Simulation summary

Task: estimate the HSE06 hybrid DFT result for the rubidium silver copper fluoride Rb2AgCuF6 (space group Fm-3m).
Answer: calculated VBM–CBM gap 1.4 eV

Q: What does r2SCAN+rVV10 give for AuRhBr4 (space group C2/c)?
A: The calculated VBM–CBM gap is 1.7 eV.

Task: estimate the r2SCAN meta-GGA result for Fe3Al2Ge3 (space group P-1).
Answer: calculated VBM–CBM gap 0.0 eV

Task: estimate the HSE06 hybrid DFT result for the thallium cadmium nickel fluoride Tl3CdNi2F9 (space group P-3m1).
Answer: calculated VBM–CBM gap 4.7 eV

Q: What does HSE06 hybrid DFT give for the strontium cadmium silicide SrCdSi (space group P63/mmc)?
A: The calculated VBM–CBM gap is 0.0 eV.

Task: estimate the HSE06 hybrid DFT result for the barium manganese molybdenum oxide Ba3MnMo2O9 (space group C2).
Answer: calculated VBM–CBM gap 0.9 eV

Q: What does r2SCAN meta-GGA give for Zr5Ge2Te2 (space group Cmce)?
A: The calculated VBM–CBM gap is 0.0 eV.

Task: estimate the r2SCAN meta-GGA result for the scandium indium germanide Sc2InGe2 (space group P4/mbm).
Answer: calculated VBM–CBM gap 0.0 eV

Task: estimate the r2SCAN meta-GGA result for the silver iridium sulfide AgIrS2 (space group R-3m).
Answer: calculated VBM–CBM gap 1.1 eV

Q: What does HSE06 hybrid DFT give for the platinum titanium sulfide PtTi3S8 (space group R-3m)?
A: The calculated VBM–CBM gap is 0.8 eV.

Q: What does r2SCAN meta-GGA give for ZrCu4In intermetallic (space group F-43m)?
A: The calculated VBM–CBM gap is 0.0 eV.

Q: What does HSE06 hybrid DFT give for the copper indium aluminum sulfide CuInAl4S8 (space group R3m)?
A: The calculated VBM–CBM gap is 2.0 eV.

Q: What does HSE06 hybrid DFT give for Ba3Sr3As2P4 (space group P-62m)?
A: The calculated VBM–CBM gap is 1.1 eV.

Task: estimate the HSE06 hybrid DFT result for the actinium vanadium nitride Ac3VN5 (space group I4/mcm).
Answer: calculated VBM–CBM gap 0.0 eV

Task: estimate the HSE06 hybrid DFT result for the lanthanum cobalt nickel phosphide LaCoNiP2 (space group I-4m2).
Answer: calculated VBM–CBM gap 0.0 eV

Q: What does HSE06 hybrid DFT give for the rubidium promethium samarium telluride Rb2PmSmTe4 (space group P2/m) (remark: 4f levels left out)?
A: The calculated VBM–CBM gap is 1.9 eV.

Q: What does r2SCAN+U give for V3O2F6 (space group P-1)?
A: The calculated VBM–CBM gap is 0.9 eV.

Q: What does HSE06 hybrid DFT give for the francium manganese fluoride Fr2MnF4 (space group I4/mmm)?
A: The calculated VBM–CBM gap is 4.5 eV.

Task: estimate the r2SCAN meta-GGA result for CsScH2As2O8 (space group P21/c).
Answer: calculated VBM–CBM gap 4.8 eV

Q: What does HSE06 hybrid DFT give for C11H8N2 (space group Cc)?
A: The calculated VBM–CBM gap is 3.4 eV.

Q: What does HSE06 hybrid DFT give for the lead iron protactinium oxide PbFe2PaO8 (space group I-4m2)?
A: The calculated VBM–CBM gap is 0.0 eV.

Q: What does HSE06 hybrid DFT give for the rubidium americium chloride Rb2AmCl6 (space group I4/m)?
A: The calculated VBM–CBM gap is 1.8 eV.

Q: What does HSE06 hybrid DFT give for BaAgAmSe3 (space group Cmcm)?
A: The calculated VBM–CBM gap is 0.7 eV.

Q: What does HSE06 hybrid DFT give for the cesium nickel ruthenium bromide CsNiRuBr6 (space group P312)?
A: The calculated VBM–CBM gap is 2.0 eV.

Task: estimate the r2SCAN+rVV10 result for K2AgVS4 (space group Fddd).
Answer: calculated VBM–CBM gap 1.5 eV

Q: What does HSE06 hybrid DFT give for Pa2Os3Si (space group R-3m)?
A: The calculated VBM–CBM gap is 0.0 eV.

Q: What does HSE06 hybrid DFT give for Cr4OF11 (space group P1)?
A: The calculated VBM–CBM gap is 2.6 eV.

Task: estimate the HSE06 hybrid DFT result for ordered Ta0.8Nb0.2Se2 (space group R3m).
Answer: calculated VBM–CBM gap 0.0 eV

Q: What does HSE06 hybrid DFT give for RbKSn2As2 (space group P3m1)?
A: The calculated VBM–CBM gap is 0.8 eV.

Task: estimate the r2SCAN+U+rVV10 result for Ag3MnCl8 (space group C2/m).
Answer: calculated VBM–CBM gap 0.0 eV

Q: What does r2SCAN meta-GGA give for the sodium copper oxide Na3CuO2 (space group Ibam)?
A: The calculated VBM–CBM gap is 1.6 eV.

Task: estimate the HSE06 hybrid DFT result for the barium chromium fluoride Ba2CrF6 (space group Cmce).
Answer: calculated VBM–CBM gap 4.1 eV